At the ωB97M-V//ωB97X-D3(BJ) level, the protonolysis reaction SnCl2(g) + PH3(g) → Sn(PH2)Cl(g) + HCl(g) shows a reaction enthalpy at 298 K of 93.4 kJ/mol, a Gibbs energy of reaction at 100 °C and 1 bar of 91.0 kJ/mol, a Gibbs energy of reaction at 200 °C and 1 bar of 90.1 kJ/mol, a Gibbs energy of reaction at 300 °C and 1 bar of 89.0 kJ/mol and a Gibbs energy of reaction at 400 °C and 1 bar of 87.8 kJ/mol.
At the r2SCAN-D4//ωB97X-D3(BJ) level, the protonolysis reaction WH3Cl2(g) + H2(g) → WH4Cl(g) + HCl(g) (remark: the same calculation in ωB97M-V missed its lab check on transition metals' reaction enthalpies; strong spin-orbit coupling is left out) shows a reaction enthalpy at 298 K of 148.3 kJ/mol.
At the PW6B95-D3(BJ)//ωB97X-D3(BJ) level, the gas-phase reaction between Ga(C2H5)3 and CF3 yielding Ga(CH3CH)(C2H5)2 and CHF3 by abstraction shows a reaction enthalpy at 298 K of -48.8 kJ/mol.
According to PBE0-D3(BJ)//ωB97X-D3(BJ), the gas-phase protolysis RhClF2 + HF → RhF3 + HCl (remark: the same calculation in ωB97M-V missed its lab check on transition metals' reaction enthalpies) has a reaction enthalpy at 298 K of 89.7 kJ/mol.
At the CCSD(T)//ωB97X-D3(BJ) level, the protonolysis reaction Hf(CH3O)(NH2)3(g) + NH3(g) → Hf(NH2)4(g) + CH3OH(g) (remark: the same calculation in ωB97M-V missed its lab check on transition metals' reaction enthalpies) shows a reaction enthalpy at 298 K of 78.6 kJ/mol.
At the PBE0-D3(BJ)//ωB97X-D3(BJ) level, the gas-phase ligand exchange Ir(acac)(cod) + Al(CH3)2Cl → Ir(cod)Cl + Al(acac)(CH3)2 (acac: acetylacetonate, cod: 1,5-cyclooctadiene) (remark: not checked against measurements) shows a reaction enthalpy at 298 K of -29.5 kJ/mol.
At the PW6B95-D3(BJ)//ωB97X-D3(BJ) level, the protonolysis reaction SiHCl3(g) + CH3CH2OH(g) → SiHCl2OCH2CH3(g) + HCl(g) shows a reaction enthalpy at 298 K of -26.1 kJ/mol.
According to CCSD(T)//ωB97X-D3(BJ), the protonolysis reaction TaCl5 + CH3C(O)OH → Ta(CH3C(O)O)Cl4 + HCl in the gas phase (remark: the same calculation in ωB97M-V missed its lab check on transition metals' reaction enthalpies) has a reaction enthalpy at 298 K of -49.2 kJ/mol.
At the r2SCAN-D4//ωB97X-D3(BJ) level, the gas-phase conversion of Sn(N(CH3)2)4 to Sn(N(CH3)2)3(SiH3) by SiH4 with elimination of HN(CH3)2 (remark: not checked against measurements) shows a reaction enthalpy at 298 K of -23.8 kJ/mol.
At the PW6B95-D3(BJ)//ωB97X-D3(BJ) level, the protonolysis reaction Ta(CH3)2(NH2)Cl2(g) + NH3(g) → Ta(CH3)(NH2)2Cl2(g) + CH4(g) (remark: the same calculation in ωB97M-V missed its lab check on transition metals' reaction enthalpies) shows a reaction enthalpy at 298 K of -107.2 kJ/mol.
According to PBE0-D3(BJ)//ωB97X-D3(BJ), gas-phase ligand exchange between CuI and SiCl4 to form CuCl and SiCl3I (remark: not checked against measurements) has a reaction enthalpy at 298 K of 61.4 kJ/mol.
At the PW6B95-D3(BJ)//ωB97X-D3(BJ) level, gas-phase ligand exchange between Ti(CH3)Cl3 and SiH2I2 to form Ti(CH3)Cl2I and SiH2ClI (remark: not checked against measurements) shows a reaction enthalpy at 298 K of -0.4 kJ/mol.
According to PW6B95-D3(BJ)//ωB97X-D3(BJ), the gas-phase abstraction (η6-ethylbenzene)(η4-1,3-butadiene)ruthenium + NH2 → Ru(cyclo[C(CHCH3)CHCHCHCHCH])(CH2CHCHCH2) + NH3 (PhEt: ethylbenzene) (remark: the same calculation in ωB97M-V missed its lab check on transition metals' reaction enthalpies) has a reaction enthalpy at 298 K of -80.5 kJ/mol.
At the ωB97M-V//ωB97X-D3(BJ) level, gas-phase ligand exchange between IrF6 and Ga(CH3)3 to form Ir(CH3)F5 and Ga(CH3)2F (remark: not checked against measurements; strong spin-orbit coupling is left out) shows a reaction enthalpy at 298 K of -135.4 kJ/mol, a Gibbs energy of reaction at 100 °C and 1 bar of -148.9 kJ/mol, a Gibbs energy of reaction at 200 °C and 1 bar of -152.2 kJ/mol, a Gibbs energy of reaction at 300 °C and 1 bar of -155.4 kJ/mol and a Gibbs energy of reaction at 400 °C and 1 bar of -158.6 kJ/mol.
At the PBE0-D3(BJ)//ωB97X-D3(BJ) level, gas-phase ligand exchange between ReF6 and Al(CH3)2Cl to form ReClF5 and Al(CH3)2F (remark: not checked against measurements; strong spin-orbit coupling is left out) shows a reaction enthalpy at 298 K of -15.4 kJ/mol.
According to PW6B95-D3(BJ)//ωB97X-D3(BJ), the gas-phase ligand exchange Ru(MeCp)2 + Al(CH3)3 → Ru(MeCp)(CH3) + Al(MeCp)(CH3)2 (remark: not checked against measurements) has a reaction enthalpy at 298 K of 294.0 kJ/mol.
At the PBE0-D3(BJ)//ωB97X-D3(BJ) level, the protonolysis reaction Pt(CH3O)(CH3)(CO)2(g) + CH3OH(g) → Pt(CH3O)2(CO)2(g) + CH4(g) (remark: the same calculation in ωB97M-V missed its lab check on transition metals' reaction enthalpies) shows a reaction enthalpy at 298 K of 1.7 kJ/mol.
According to ωB97M-V//ωB97X-D3(BJ), the gas-phase ligand exchange Cu(iPr-amd) + BCl3 → CuCl + BCl2N(C(CH3)(NCH(CH3)2))(CH(CH3)2) (iPr-amd: N,N'-diisopropylacetamidinate) (remark: not checked against measurements) has a reaction enthalpy at 298 K of -132.8 kJ/mol, a Gibbs energy of reaction at 100 °C and 1 bar of -125.6 kJ/mol, a Gibbs energy of reaction at 200 °C and 1 bar of -123.3 kJ/mol, a Gibbs energy of reaction at 300 °C and 1 bar of -120.8 kJ/mol and a Gibbs energy of reaction at 400 °C and 1 bar of -118.3 kJ/mol.
At the PBE0-D3(BJ)//ωB97X-D3(BJ) level, the abstraction reaction SiH3N(CH3)2 + Br → SiH3N(CH2)(CH3) + HBr in the gas phase shows a reaction enthalpy at 298 K of 11.3 kJ/mol.
According to PW6B95-D3(BJ)//ωB97X-D3(BJ), the gas-phase abstraction Si(CH3)3(N(CH3)2) + CF3 → Si(CH3)3(N(CH2)(CH3)) + CHF3 has a reaction enthalpy at 298 K of -64.0 kJ/mol.
At the r2SCAN-D4//ωB97X-D3(BJ) level, the gas-phase protolysis RuCl4 + (CH3)2NNH2 → Ru(CH3N(CH3)NH)Cl3 + HCl (remark: the same calculation in ωB97M-V missed its lab check on transition metals' reaction enthalpies; a ground state's spin is unsure) shows a reaction enthalpy at 298 K of -60.1 kJ/mol.
At the PBE0-D3(BJ)//ωB97X-D3(BJ) level, the reaction of Cu(iPr-amd) with O in the gas phase to form Cu(CH3CH(CH2)NC(CH3)NCH(CH3)CH3) + OH (iPr-amd: N,N'-diisopropylacetamidinate) (remark: the same calculation in ωB97M-V missed its lab check on transition metals' reaction enthalpies) shows a reaction enthalpy at 298 K of -47.7 kJ/mol.
At the r2SCAN-D4//ωB97X-D3(BJ) level, the gas-phase ligand exchange Ga(CH3)3 + SiCl(CH3)3 → Ga(CH3)2Cl + Si(CH3)4 (remark: not checked against measurements) shows a reaction enthalpy at 298 K of -39.7 kJ/mol.
According to PW6B95-D3(BJ)//ωB97X-D3(BJ), the gas-phase silylation Ti(N(CH3)2)2Cl2 + Si2H6 → Ti(N(CH3)2)(SiH3)Cl2 + SiH3N(CH3)2 (remark: not checked against measurements) has a reaction enthalpy at 298 K of 66.2 kJ/mol.